Calculated properties

Crystal  Symmetry  Case  Theory  Remark  Result
Ga3Al2P3Sb2  R3m  -  LDA  doubtful: it includes the strain energy of another functional's geometry  formation energy -0.3 eV per atom
Cd5HgSbSe5  R3  dopant pair: middle  r²SCAN  -  lattice constant a 7.558 Å; lattice constant c 43.48 Å; shortest distance between the two Sb atoms 7.009 Å